Computed values

- monoclinic hafnia [P2₁/c], H-Nb pair (Hᵢ–Nb_Hf), charge -1, spin 1/2, about C1 symmetry, nucleus: Nb with 1 H at 1.76 Å and 7 O at 2.08 to 2.32 Å, part of the defect and with the most spin: hybrid DFT (HSE06) (remark: transition-metal guests' couplings missed their lab check; much of the isotropic part may be the PAW potential's error; the PAW potential put a test molecule's isotropic part far off; the orbital term is left out, and may be large) ⁹³Nb isotropic hyperfine coupling constant -316 MHz
- monoclinic ZrO2 [P21/c], Hf on Zr's site next to Nb on Zr's site, charge -1, spin 1, about C1 symmetry, nucleus: Nb with 7 O at 2.11 to 2.28 Å, part of the defect and with the most spin: DD-PBE0 on HSE06 geometries (remark: transition-metal guests' couplings missed their lab check; much of the isotropic part may be the PAW potential's error; the PAW potential put a test molecule's isotropic part far off; the orbital term is left out, and may be large) ⁹³Nb isotropic hyperfine coupling constant -236 MHz